Mg2La3In (110) surface [P4/mmm], 8.3 Å film | PBEsol | surface energy per unit area: 0.85 J m-2
SmAgPb (10-10) surface [P6_3mc], 8.5 Å film | PET-OMat-S (machine-learned potential) | surface energy per unit area: 0.98 J m-2
AuInSn2 [R3m], (11-20) surface, 8.7 Å film | PBEsol | surface energy per unit area: 0.45 J m-2
AgSnSb [F-43m], (110) surface, 9.5 Å film | LDA (remark: doubtful: it includes the strain energy of another functional's geometry) | surface energy per unit area: 0.67 J m-2
MgCu2Zn4 (10-11) surface [R-3m], 10.8 Å film | WC (remark: doubtful: it includes the strain energy of another functional's geometry) | surface energy per unit area: 1.59 J m-2
AgCuAl (100) surface [I4mm], 4.7 Å film | r²SCAN | surface energy per unit area: 1.39 J m-2
BeCdHgTe3 (010) surface [Cm], 4.3 Å film | HSE06 | surface energy per unit area: 0.15 J m-2
K2NiF4-type dicalcium silicate (100) surface, 3.6 Å film | PBEsol | surface energy per unit area: 1.03 J m-2
GdScGe (100) surface [I4/mmm], 4.2 Å film | HSE12s (remark: doubtful: it includes the strain energy of another functional's geometry) | surface energy per unit area: 1.20 J m-2
Ta4Mo3 [R3m], (11-20) surface, 9.1 Å film | r²SCAN | surface energy per unit area: 2.77 J m-2
CaMgAl [P-62m], (10-10) surface, 6.8 Å film | WC (remark: doubtful: it includes the strain energy of another functional's geometry) | surface energy per unit area: 1.03 J m-2
Ru5Ni [R32], (10-10) surface, 5.3 Å film | PBEsol | surface energy per unit area: 3.55 J m-2
IrNi (100) surface [I4_1/amd], 5.4 Å film | TM (remark: doubtful: it includes the strain energy of another functional's geometry) | surface energy per unit area: 3.31 J m-2
MgPd3P (010) surface [P2_1/m], 5.9 Å film | r²SCAN | surface energy per unit area: 1.10 J m-2
AgAl [Pmmn], (001) surface, 14.2 Å film | PBEsol | surface energy per unit area: 1.53 J m-2
Ta4WMo [P4/mmm], (110) surface, 4.5 Å film | N12 (remark: doubtful: it includes the strain energy of another functional's geometry) | surface energy per unit area: 2.97 J m-2